Calculated properties

LC-ωPBE-D3(BJ)/SMD//B3LYP-D4 predicts that the cleavage of the Sn–O bond by HF in water for the Sn(OH)3-OSn(OH)3 cluster model of SnO2 (1 further explicit water, etchant at 1 mol/L, an alternative to the lowest path found, a path on which the metal first binds the new group) (remark: this method missed its lab check; the metal has fewer neighbors than in many solids, so may react far more easily than its film; the metal may hold too few waters; ωB97M-V's barriers on metals are below measured ones; forms with a further bridge, which can be much lower, were left out) has a Gibbs free energy of activation ΔG‡ at 25 °C for the greatest climb from the reactants or any previously reached minimum of 54.4 kJ mol⁻¹.
HSE06+rVV10 on r²SCAN+rVV10 geometries gives one Sr atom on free-standing monolayer 1T-PtSe2 with one Pt vacancy (remark: the same calculation in r2SCAN+rVV10 missed its lab check; the atom pulls one of the sheet's from its place) a saddle-point energy for permeation relative to the free atom of -3.49 eV and an energy at the top of the pass-through path measured from the adatom state on the pristine monolayer of -0.82 eV.
rev-vdW-DF2//r²SCAN+rVV10 gives the reaction H2S(g) → S(surface) + H2(g) on initially clean NiSi(010) (Pnma setting, b the shortest axis) after adsorption of 7.1 S/nm² (1.13 nm^2 surface supercell) (remark: not checked against measurements; a rebuilt layer, which a real surface needn't reach; the starting surface has a lower form) an avg. reaction energy, zero to current coverage of -1.59 eV.
HISS gives an O vacancy near the interface of amorphous Al2O3 on ZnO(11-20) (2.3 Å into the ZnO from interface 1, total charge 0, reaction: the O vacancy + H2 → 2 H on its cations) (remark: one path at one site in one model; not checked against measurements) a total-energy change from initial to final state of -1.39 eV.
r²SCAN+rVV10 gives hexagonal wurtzite ZnO having Na on 8.33% of its cation sites and compensating vacancies on 4.17% of its O sites (fully relaxed Zn44Na4O46 supercell, one special quasi-random structure) a volume per cation site of 24.05 Å³, a c/a axial ratio of 1.608 and a mean dimensionless internal parameter, u of 0.3847.
LAK on r²SCAN geometries predicts that heavily doped CdTe (F-43m) with 3.12% substitution of Te by Cl ([Cl] = 4.5×10²⁰ cm⁻³) (periodic impurity array (q = 0), undoped r2SCAN+rVV10 latt. params., w/o SOC) (remark: the same calculation in HSE06 missed its lab check) has a calculated change in the gap between the host-like VBM and CBM on doping of -0.100 eV.
TASK gives interstitial H near the interfaces of the Hf0.5Zr0.5O2/SiO2 stack on Si(001) (interface 2 (first one between SiO2 and Hf0.5Zr0.5O2), 0.7 Å into a-SiO2, bonded to 1 O (charge +1) or 1 Hf (charge -1)) (remark: one site in one model; one charge is only metastable; the H stays a proton, with its electrons on the stack's own atoms; its depth differs with its charge; the same calculation in HSE06 missed its lab check) an E(0/-1) − EV, with EV of Si of -2.20 eV.
r²SCAN with HSE06 band edges gives a Ni interstitial defect in C-type yttria (remark: a lower state may be missing; less sure for a partly filled d or f shell; the host's gap may be too narrow) a transition level ε(+2/+1) measured from the VBM of 2.75 eV, a transition level ε(+2/+1) measured down from the CBM of 2.91 eV, a transition level ε(+1/0) measured from the VBM of 3.37 eV and a transition level ε(+1/0) measured down from the CBM of 2.29 eV.
PBEsol predicts that antipolar Pbca-Hf0.5Zr0.5O2 with 3.12% of the host cations replaced by barium and 1.56% of the oxygen sites left vacant to compensate (Zr16Hf15BaO63 SQS supercell, one configuration, matched to the polar phase's (001) plane at -3% biaxial strain, own lowest-energy orientation) (remark: not checked against measurements) has an energy difference from the polar Pca2_1 film, E − E_film(Pca2_1) of -82.5 meV per formula unit.
PBEsol on HSE06 geometries gives Tc on Ti's site in rutile TiO2 [P42/mnm] (charge -1, spin 1, about D2h symmetry, nucleus: Ti with 6 O at 1.92 to 1.98 Å, 3.6 Å from the atom with the most spin, mean of 4 alike) (remark: hardly checked against measurements for such a metal; the orbital term is left out, and may be large) a ⁴⁷Ti anisotropic hyperfine coupling b (A∥ = a + 2b) of 0.15 MHz.
RPBE on rescaled rev-vdW-DF2 geometries gives outward diffusive transport of Cl at the mixed Si–Ti termination of Ti5Si3(0001) (2.1 × 10¹⁴ Cl atoms/cm², migration from the most favorable site 2.15–4.3 Å deep to the most favorable one no deeper than 2.15 Å) (remark: not checked against measurements) an overall ΔE‡ (no ZPE correction) of 3.05 eV.
r²SCAN predicts that an O atom (bonded to 2 In and 2 Zn; 2.84 Å from the defect) at interstitial H (charge -1; as H on metal; nearest metals Zn at 1.6 Å, Zn at 1.7 Å, Zn at 3.2 Å, Zn at 3.2 Å and Zn at 3.2 Å) in a-In-Zn-O (cation ratio In:Zn = 1:2) (remark: such values missed their lab check; a learned potential made the glass; usually not the lowest form at this charge) has an electric quadrupole coupling constant C_Q of the O-17 nucleus of 0.52 MHz and an asymmetry parameter η of the electric field gradient tensor of 0.83.